| formula | space group | method | G_VRH [GPa] | Hill Young's modulus E_H [GPa] | elastic constant C11 [GPa] | elastic constant C12 [GPa] | elastic constant C13 [GPa] | elastic constant C33 [GPa] |
|---|---|---|---|---|---|---|---|---|
| InGaTe2 | I4/mcm | DFT (PBEsol) | 18.36 | 45.40 | 43.69 | 13.15 | 21.23 | 71.07 |